DFT results

Q: What does DFT-r2SCAN give for orthorhombic Co6Mg3Al2Si [Immm]?
A: The polycrystalline transverse sound velocity is 4.384 km s⁻¹ and the θD^el is 634.0 K.